DFT-r2SCAN gives a Pt atom occupying a Si lattice site in β-Si3N4 (total magnetic moment 0 μB for q = 0 and 1 μB for q = -1) (remark: a lower electronic state was found; such energies were too low in their lab check) a vertical emission energy for radiative electron capture at charge state 0 of 2.67 eV, a vertical electron photoionization energy of the defect in charge state -1 of 4.14 eV, an Eem for hole capture at q = -1 (vertical, if radiative) of 0.85 eV and a vertical optical transition energy for hole ionization at q = 0 of 2.32 eV.